Simulation summary

Task: estimate the r2SCAN result for Ca2Mg12Au7 (P-6).
Answer: Au 5d electron count per atom (filled states) 9.8 and occupied Au 5d band center relative to the Fermi level -5.14 eV

Q: What does r2SCAN give for LiAc₄PtO₈ (Cmmm)?
A: The Pt 5d electron count per atom (filled states) is 7.9, the band center ε_5d − E_VBM of occupied Pt states is -2.89 eV, the Ac 6d electron count per atom (filled states) is 1.1, the band center ε_6d − E_VBM of occupied Ac states is -2.14 eV, the Ac 5f electron count per atom (filled states) is 0.4 and the band center ε_5f − E_VBM of occupied Ac states is -1.56 eV.